First-principles data

Q: What does DFT (r2SCAN) give for K3NaPd2F9 (P-3m1)?
A: The convex hull distance ΔE_hull is 18 meV/atom, the cohesive energy of the solid is 3.66 eV per atom and the theoretical density is 3.86 g/cm^3.

Task: estimate the r²SCAN+rVV10 result for BaAl2Te4 (Cccm).
Answer: electron effective mass me* along the a direction 0.31 mₑ, me*[001] 0.34 mₑ and electron mass parallel to the b-axis 0.36 mₑ

Task: estimate the r²SCAN+rVV10 result for Ag2IF·H2O (P2_1).
Answer: splitting of the top two valence bands 0.24 eV

Q: What does DFT (r2SCAN) give for Ta14NbMo (Cmmm)?
A: The main component Vzz of the EFG tensor at Nb is 1.46 ×10²¹ V/m², the EFG asymmetry parameter η at the Nb site is 0.35, the magnitude of the Nb quadrupole coupling constant is 11.3 MHz, the highest-frequency Nb NQR line is 1.87 MHz, the main component Vzz of the EFG tensor at Mo is -1.16 ×10²¹ V/m² and the EFG asymmetry parameter η at the Mo site is 0.79.